r2SCAN predicts that a Ga atom (bonded to 4 O at 1.82 to 1.90 Å) (the lower in coupling of 2 such) in amorphous Ga-Zn mixed oxide with a molar Ga-to-Zn ratio of 5:1 (defect-free, melt-quenched sample 5) (remark: such values missed their lab check; a learned potential made the glass) has a gallium-71 quadrupolar coupling C_Q of -12.2 MHz and an asymmetry parameter η of the electric field gradient tensor of 0.38.
finite-field PBEsol gives those unreacted N-H bonds that were held in place (16 per cell) around the step N-HfCl3* + NH3 → N-HfCl2(NH2)* + HCl (earlier: HfCl4 binds at N-H and loses Cl as HCl) on β-Si3N4(0001) with 6.0 NH2 and 6.0 NH per nm² (1.5 nm² cell) (remark: not checked against measurements; each bond is taken as a local mode) a total infrared stretching intensity before the reaction step, polarised perpendicular to the surface of 112 km/mol.
HISS predicts that near-interface Al vacancy in Al2O3/Al0.25Ga0.75N(0001) (6.0 Å into the Al0.25Ga0.75N from interface 1, the Ga face, (0001), of Al0.25Ga0.75N against Al2O3, at a site bonded to 4 N, Fermi level at the VBM of Al0.25Ga0.75N, against fcc Al) (remark: one site in one model; a hybrid's energy for a metal is a doubtful reference; not checked against measurements) has a formation energy, charge state 0 of 10.15 eV, a formation energy, charge state -1 of 11.99 eV, a formation energy, charge state -2 of 14.51 eV and a formation energy, charge state -3 of 17.46 eV.
r2SCAN on HSE06 geometries gives Si on Al's site next to Zn on Al's site in wurtzite AlN [P63mc] (charge +1, spin 1/2, about C1 symmetry, nucleus: Al with 4 N at 1.87 to 1.90 Å, 1.9 Å from the atom with the most spin) (remark: the isotropic part lacks core polarization) a ²⁷Al Fermi contact coupling A_iso of -21.2 MHz and a ²⁷Al dipolar hyperfine coupling b (A∥ = a_iso + 2b) of 0.69 MHz.
HSE06 predicts that a Fe–Li defect pair (Fe_Ga–Li_i) in beta-Ga2O3 [C2/m, #12] (ground-state structure at each charge state q) (remark: not checked against measurements) has a charge-state +1 relaxation volume, Fermi level pinned to the valence band edge of 7.4 Å^3 and a V_rel (q = +1, EF = CBM) of 14.8 Å^3.
RPBE//rev-vdW-DF2 gives the reaction CH3OH* → CH3* + OH* on Rh(211) precovered with 1.7 (MeCp) per nm² (slab area 1.78 × 10⁻¹⁴ cm² per cell) (remark: the layer has a lower arrangement that the search missed; a lower path, on which other bonds change too, may exist) a transition-state energy relative to the adsorbed reactant of 1.77 eV, an ETS − E(separately adsorbed products) of 2.84 eV and an ETS − E(gas-phase reactant) of 1.65 eV.
r2SCAN+rVV10 gives a Cl atom (bonded to Ga, and to Ru of the surface) of intact adsorbed GaCl3 on Ru(0001) surface with a 1/4 ML p(2×2) oxygen adlayer in hcp hollow sites (adsorbed at an areal density of 0.99/nm²) (remark: at best metastable, as a reacted form is lower) a bonded Cl–Ga distance of 2.29 Å, a d(Cl–Ru_surf) of 2.48 Å and a height above the topmost non-hydrogen atom of the adsorbate-free surface of 1.3 Å.
HSE06 predicts that a Ga atom occupying a Mg lattice site (Ga_Mg) in rock salt MgO (charge 0, spin 1/2, about Oh symmetry, nucleus: Ga with 6 O at 2.16 to 2.19 Å, part of the defect and with the most spin) (remark: this charge is never the stable one) has a ⁶⁹Ga quadrupolar coupling constant CQ of 0.00 MHz, a Voronoi spin population of the atom of 0.383 electrons, a s-projected spin magnetization within the atom's PAW sphere of 0.391 electrons, a site-projected net spin of p character (PAW sphere) of 0.007 electrons and a d-orbital spin population in the atom's PAW sphere of -0.003 electrons.
HSE06 ΔSCF gives a C atom (bonded to 1 C at 1.56 Å and 3 Si at 1.92 to 1.95 Å; 1.7 Å from the defect's centre; 5.5 Å into the 4H-SiC from the interface) at a Si vacancy (charge +1; spin moment 1 μB; 6.8 Å into the 4H-SiC from the interface) in a stack of SiO2 on 4H-SiC(11-20) (remark: atoms' shifts narrowly missed their lab check; one small model of the interface; the mean of any spin-split line; atoms move off their sites) a defect-induced shift in the C 1s binding energy of the same atom of 1.11 eV.
r2SCAN-D4/SMD//B3LYP-D4 gives the aqueous cleavage of the Al-O bond of AlCl2(H2O)-OAl(OH)2(H2O) (a cluster model of Al2O3) by H3PO4 (3 further explicit waters, etchant at 1 mol/L, a path on which the metal first binds the new group) (remark: this method missed its lab check; the change with temperature is unreliable; the metal has fewer neighbors than in many solids, so may react far more easily than its film; the metal may hold too few waters; ωB97M-V's barriers on metals are below measured ones; forms with a further bridge, which can be much lower, were left out) a base-10 logarithm of the per-bond Eyring rate in s⁻¹ at 80 °C and an etchant concentration of 1 mol L⁻¹ of 8.2 and a base-10 logarithm of the per-bond Eyring rate in s⁻¹ at 160 °C and an etchant concentration of 1 mol L⁻¹ of 8.9.
r2SCAN ΔSCF predicts that In on Ge's site next to Si on Ge's site in diamond-cubic Ge [Fd-3m] (at the measured lattice, charge -1, atom: In with 1 Si at 2.52 Å and 3 Ge at 2.56 Å, part of the defect) (remark: such values missed their lab check, which had only other elements; one k-point can split like atoms by about 0.3 eV) has an In 3d BE shift referenced to the indium-on-germanium defect with charge -1 of -0.01 eV, an initial-state contribution to the In 3d core-level shift relative to substitutional In on the Ge site in charge state -1 of 0.00 eV and a final-state component of the In 3d CLS (vs. In_Ge with q = -1) of -0.01 eV.
r2SCAN gives P substituting for Co at the coincidence interface of Si-terminated CoSi2(111) with N-terminated wurtzite AlN(000-1) (substituting on the most compressed Co site, one solute atom per 1.10 nm², matched at 9:13 surface cells, rotated by 13.9°, AlN strained by 0.7% and 0.7%) (remark: not checked against measurements; an idealized interface, with no sites tried inside the AlN) an energy of the segregated solute minus that of the solute on a substitutional site in bulk CoSi2 of 0.79 eV.
CCSD(T)//ωB97X-D3(BJ) predicts that the gas-phase ligand exchange ReF6 + BH3 → ReHF5 + BH2F (remark: not checked against measurements; strong spin-orbit coupling is left out; its basis overbinds saddles with such heavy atoms, so the barrier is probably too low) has an enthalpy of TS 1 of 2 at 298 K relative to the separated reactants, doublet surface of 29.9 kJ/mol.
r2SCAN+rVV10 predicts that an O atom (bonded to H and C; donating an H bond to O) of intact adsorbed EtCOOH on hydroxylated anatase TiO2(001) surface (4.7 terminal OH/nm²) (adsorbed at an areal density of 0.78/nm²) (remark: the real surface's full reconstruction is left out) has a bonded O–H distance of 1.10 Å, a bonded O–C distance of 1.27 Å, a H···O distance as donor D in D–H···O of 1.34 Å and a height above the topmost non-hydrogen atom of the adsorbate-free surface of 1.6 Å.
r2SCAN on HSE06 geometries gives a Lu–Zr defect pair (Lu_Hf–Zr_Hf) in monoclinic HfO2 [P2_1/c, #14] (charge +1, spin 1, about C1 symmetry, nucleus: O with 2 Hf at 2.12 to 2.13 Å, 1 Zr at 2.17 Å and 1 O at 2.34 Å, 5.04 Å from the atom with the most spin) an oxygen-17 quadrupole coupling constant (QCC) of -6.66 MHz and a Voronoi spin population of the atom of 0.413 electrons.
LDA on r2SCAN+rVV10 geometries gives an m-Hf0.5Zr0.5O2 (111) slab in vacuum (P21/c, 6 cation layers) (Hf and Zr in alternate planes, bare, doped with 1 Ti for Hf per 49 Å² cell, dopants in the outermost cation layer) (remark: not checked against measurements) a solution energy relative to rutile TiO2 and monoclinic HfO2 of -0.110 eV per Ti and a change in E_vac(dopant side) − E_vac(far side) due to doping of 0.23 eV.
PBEsol on r2SCAN+rVV10 geometries predicts that a free-standing (101) film of 8 cation layers cut from polar orthorhombic (Pca21) Hf0.5Zr0.5O2 (polar axis c, Hf and Zr in alternate planes, with 1 × (O added as a peroxide) on each face per 37 Å² cell) (remark: not checked against measurements) has a bulk energy difference ΔE, parent phase minus monoclinic (P21/c) phase of 55.2 meV per cation.
r2SCAN ΔSCF on HSE06 geometries predicts that an added O atom (bonded to 1 O at 1.47 Å, 1 Al at 1.89 Å and 1 Ga at 2.13 Å; 0.9 Å into the amorphous InGa3Zn2O8 from the interface) at interstitial O (charge 0; 0.9 Å into the amorphous InGa3Zn2O8 from the interface) in a stack of non-crystalline Al2O3 layer over a non-crystalline InGa3Zn2O8 underlayer (remark: atoms' shifts narrowly missed their lab check; one small model of the interface; a final state kept from drawing electrons into an empty level) has an O 1s core-electron binding energy shift (ΔCEBE), zeroed at the interior average of the amorphous InGa3Zn2O8 film without the defect of 1.68 eV.
r2SCAN+rVV10 predicts that the reaction Si-CH3 + H2S → Si-SH + CH4 of one molecule with one Si-CH3 bond in a-SiC:H with 42 at.% H (modeled as Si40C44H60) (lowest value found among bonds of this type) (remark: barely checked against measurements; the glass is a bond-switching model; probably about 0.2 eV too low, to judge by coupled cluster on molecules) has a transition-state energy relative to the gas-phase molecule and pristine glass of 1.86 eV.
transition-state theory on r2SCAN+rVV10 gives a single germanium atom on the (111) face of silver (remark: this method missed its lab check on barriers; only a scale, as the barrier is under 3 kT) a Γ_hop per path in the easiest direction at 100 °C of 1.7e+11 s⁻¹, a Γ_hop per path in the easiest direction at 250 °C of 3.4e+11 s⁻¹ and a Γ_hop per path in the easiest direction at 400 °C of 5e+11 s⁻¹.
rev-vdW-DF2 gives C54-TiSi2(131), Si/Ti termination, with N in a subsurface interstitial site (axes a < b < c, the most weakly bound atom of an adsorbed layer of 9.5 N atoms/nm² (7 per cell), with the others left on the surface, most stable site 2.15 to 4.3 Å deep) (remark: the layer reconstructs the surface, and other reconstructions may be lower) a max. host atom displacement (combined effect of all N in the cell) of 1.18 Å and a host deformation energy E_def (per cell, all N atoms combined) of 4.35 eV.
HISS + transition-state theory with r2SCAN prefactors predicts that interstitial H in a non-crystalline In-Al-Zn mixed oxide (In:Al:Zn = 3:1:2 by moles of metal) (independent structural model 5 with 154 atoms) (remark: a learned potential made the glass; the activation energy is too high, to judge by measurements on In-Ga-Zn oxides) has a base-10 logarithm of the defect diffusivity in cm²/s at 100 °C in the +1 charge state of -17.9, a base-10 logarithm of the defect diffusivity in cm²/s at 200 °C in the +1 charge state of -14.4, a base-10 logarithm of the defect diffusivity in cm²/s at 300 °C in the +1 charge state of -12.1 and a base-10 logarithm of the defect diffusivity in cm²/s at 400 °C in the +1 charge state of -10.6.
RPBE//rev-vdW-DF2 predicts that the breakup of surface-bound HCOOH into adsorbed HCO and OH fragments on the (110) face of molybdenum already carrying 7.1 CO per square nanometer (slab area 1.12 × 10⁻¹⁴ cm² per cell) (remark: the layer rearranges into a higher form than its reference, and a lower one may exist) has an ETS − E(separately adsorbed products) of 1.22 eV.
BEEF-vdW on rev-vdW-DF2 geometries gives an ordered monolayer of the carboxylic acid C9H18O2 (R-COOH → RCOO* + H*, R = octyl, H* on a surface anion) on bare rutile GeO2(110) (remark: not checked against measurements; sensitive to the slab's thickness; a small difference, which magnifies errors; at one density or more, protons moved, so the layer isn't quite the equation's product) a differential reaction energy per molecule from 3.74 to 4.20 molecules/nm² (negative = favorable) of 1.4 eV.
HSE06 on r2SCAN geometries gives a Ga atom (bonded to 6 O; to 5 O without the defect; 2.41 Å from the defect) at interstitial H (charge +1; as a hydroxyl; nearest metals Ga at 2.4 Å, In at 2.6 Å, Ga at 2.9 Å, In at 2.9 Å and In at 3.1 Å) in amorphous In-Ga mixed oxide with a molar In-to-Ga ratio of 2:1 (remark: such values missed their lab check; a learned potential made the glass) a gallium-71 quadrupolar coupling C_Q of 17.7 MHz.
PBEsol + Landauer transport gives Zn at the Σ13 (431)[-111] symmetric tilt grain boundary in fcc Cu (substituting for Cu, 3.07 solute atoms per nm²) (remark: the same calculation in r2SCAN missed its lab check on pure metals' clean boundaries; may not be converged) an increase in resistance-area product over the clean boundary of -0.013 fΩ m², a resistance–area product (RA) of 0.128 fΩ m², a 1 − T̄ (T̄ = mean electron transmission probability) of 12.9 % and a conductance per area from the Landauer formula of 1.009 ×10¹⁵ S/m².
RPBE//rev-vdW-DF2 predicts that the reaction Hf(NH2)Cp2* + H* → Hf(NH2)(Cp)* + CpH* on Hf/N-terminated HfN(100) (remark: the saddle is only one stage's, and another may be higher; a lower path, on which other bonds change too, may exist; the barrier may be far too high, as the path may not begin at the reactant's lowest pose; DFT didn't follow the whole path) has a reaction barrier referenced to the separately adsorbed reactants of 2.01 eV.
ωB97M-V//ωB97X-D3(BJ) predicts that the gas-phase dissociative ionization e⁻ + TiCl3(dmp) → TiCl3 + dmp⁺ (rearranged) + 2 e⁻ (dmp: 3-dimethylaminopropyl) (remark: not checked against measurements) has a reaction threshold energy from thermochemistry at 0 K of 7.58 eV.
r2SCAN predicts that Au migration by the vacancy mechanism in Mo2C [Pbcn] (on Mo's site, paired with a vacancy of Mo, axes a < c < b, rich limits set by the pure elements or spontaneous vacancies, ignoring other compounds) (remark: this method missed its lab check; diffusion in real samples may be far faster) has a Mo-rich activation energy for diffusion via equilibrium vacancies of 4.85 eV and a C-rich activation energy for diffusion via equilibrium vacancies of 4.60 eV.
PBEsol predicts that an adsorbed zinc cluster of 4 atoms on clean GaN(10-10) (unreacted on the surface) (remark: the same calculation in r2SCAN+rVV10 missed its lab check) has a heaped or upright form energy, taken relative to the flat-lying form of 0.77 eV.
LAK on r2SCAN geometries gives an O atom (neighbours Zn at 1.88 Å (which has 3 O), In at 2.04 Å (3 O), In at 2.15 Å (6 O); 2.84 Å from the defect) at an O vacancy holding one H (charge 0; as H on metal; the missing O was bonded to 1 In, 1 Ga and 1 Zn; nearest metals Ga at 2.0 Å, In at 2.1 Å, Zn at 2.5 Å, Zn at 3.3 Å and Zn at 3.7 Å) in amorphous phase of In-Ga-Zn-O with 5:1:6 cation stoichiometry (remark: not checked against measurements; a learned potential made the glass; it may ionize in a larger cell; this form is never the stable one in HSE06) a ¹⁷O isotropic hyperfine coupling constant of -23.0 MHz, an oxygen-17 principal hyperfine parameter A of smallest magnitude of -12.4 MHz, an intermediate-magnitude principal component of the oxygen-17 hyperfine interaction of -13.0 MHz and a ¹⁷O HFC tensor principal value of greatest magnitude of -43.4 MHz.
harmonic transition-state theory on optB88-vdW//rev-vdW-DF2 gives the reaction Al(C2H5)2(Cp)* → Al(C2H5)(Cp)* + C2H5* on Al/Ru-terminated RuAl(110) (remark: the same calculation in rev-vdW-DF2 missed its lab check on barriers; an adsorbate's ring lies on the surface, and has nearly left its metal) a log10 of the forward rate constant in s⁻¹ at 200 °C of 12.0, a log10 of the forward rate constant in s⁻¹ at 300 °C of 12.2, a log10 of the forward rate constant in s⁻¹ at 400 °C of 12.4 and a lg(k_rev/s⁻¹) at 300 °C, site-normalised, unit coverages of 10.1.